DFT results

We ran HSE06 + SOC on WMo2Se4S2 (space group P3m1, No. 156) and found that its 600 K intrinsic carrier concentration is 1.2e+15 per cm³ and its 900 K intrinsic carrier concentration is 8.4e+16 per cm³.